{"compound": "Ag2MnPdCl6", "space_group": "R3", "method": "r²SCAN+U", "ab-plane effective electron mass [m_0]": 2.1, "me* along c [m_0]": 1.4}